Computed values

rhombohedral MnSrLi3N3 (space group R-3); r²SCAN; net magnetic moment μ: 0.00 μB/atom
trigonal Sn3S2O24Se4 (space group P-3); r2SCAN+rVV10, averaged at 300 K; average hole effective mass: 37.86 m₀